Simulation summary

When Cd₂PaVO₆ (R3) is calculated with r2SCAN, the electrons per atom (filled shells, V 3d) is 3.1, the band centre from the valence band top (filled shells, V 3d) is -2.39 eV, the electrons per atom (filled shells, O 2p) is 4.9 and the band centre from the valence band top (filled shells, O 2p) is -4.35 eV.

When Rb₂Cu₃CrF₁₂ (C2/m) is calculated with r2SCAN+U, the electrons per atom (filled shells, Rb 4p) is 6.0, the band centre from the valence band top (filled shells, Rb 4p) is -8.39 eV, the electrons per atom (filled shells, Cu 3d) is 9.1, the band centre from the valence band top (filled shells, Cu 3d) is -2.61 eV, the electrons per atom (filled shells, Cr 3d) is 3.7 and the band centre from the valence band top (filled shells, Cr 3d) is -3.33 eV.